Computed values

compound, symmetry, system, functional, mean absorption cross section per unit volume of a small sphere in water at wavelengths from 700 to 1350 nm [μm² per μm³], mean imaginary relative permittivity ε″ due to interband transitions in the 800–2500 nm range
Pd₂AlSi, "Fm3̄m, No. 225", "wavelength: 633, thickness: 10", PBEsol, 5.8, 23.9